| crystal | space group | system | theory | remark | result |
|---|---|---|---|---|---|
| trigonal MgHg₂O₃ | P-3m1 | - | HSE06 | - | calculated band gap 0.00 eV |
| cubic Cs₂CdSnCl₆ | Fm-3m | - | WC | - | volume 31.2 Å³ per atom |
| rhombohedral CdGe₃I₈ | R-3m | - | LDA | doubtful: it includes the strain energy of another functional's geometry | formation energy -0.71 eV per atom |
| monoclinic AgCNS | C2/c | shear strain of +3% between the [010] and [100] directions | GAM | - | mean electronic relative permittivity 4.325; long-wavelength refractive index (mean over directions) 2.080 |
| tetragonal Cs₅AgBr₄ | I4/mmm | - | PET-MAD-S 1.6 (machine-learned potential) | - | bulk modulus 10 GPa |
| trigonal FrLi₃S₂ | P-3m1 | - | BLYP+D4+SOC | - | formation energy -1.26 eV per atom |
| tetragonal BeZn₄S₅ | I-4m2 | - | r2SCAN | without LO-TO splitting | highest zone-center phonon frequency 564 cm⁻¹ |
| Y3IrNi2 | P4/mmm | - | MACE-MPA-0 (machine-learned potential) | - | volume 19.9 Å³ per atom |